compound	symmetry	system	functional	remark	result
hydrogen interstitial (H_i) in the vicinity of the SiO2–4H-SiC(1-100) interface	-	1.8 Å into the amorphous SiO2 from interface 2, bonded to 1 O at charge +1, bonded to 1 C at charge -1	HISS	one site in one model; the H stays a proton, with its electrons on the stack's own atoms; not converged with the cell's size; its depth differs with its charge; the same calculation in HSE06 missed its lab check	(0/-1) charge transition level above the VBM of 4H-SiC 1.41 eV
rutile tin dioxide	-	In atom occupying a Sn lattice site (In_{Sn}), charge 0, spin 1/2, about Cs symmetry, nucleus: Sn with 6 O at 1.99 to 2.15 Å, 2.15 Å from the atom with the most spin	DD-PBE0 on HSE06 geometries	the isotropic part lacks core polarization	Fermi contact term of the ¹¹⁹Sn hyperfine interaction 114 MHz; ¹¹⁹Sn dipolar hyperfine coupling T (A∥ = a_iso + 2T) 4.51 MHz
hydroxylated monoclinic HfO2(001), with 7.6 bridging OH per nm²	-	O atom (bonded to C) of intact adsorbed CO, coverage 0.95 per nm²	PBEsol ΔSCF on r2SCAN+rVV10 geometries	not checked against measurements; less sure, as electrons probably drifted into a level that the hole pulls down	O 1s binding energy shift relative to O bonded to C in gas-phase CO -2.44 eV
alpha-quartz silica	#154	S atom occupying an O lattice site neighboring a Mg atom occupying a Si lattice site (S_{O}–Mg_{Si}), charge -1, spin 1/2, about C1 symmetry, nucleus: Si with 3 O at 1.61 Å and 1 S at 2.08 Å, 2.08 Å from the atom with the most spin	DD-PBE0 on HSE06 geometries	the isotropic part lacks core polarization	isotropic HFCC of ²⁹Si 27.9 MHz; ²⁹Si dipolar hyperfine coupling T (A∥ = a_iso + 2T) -1.31 MHz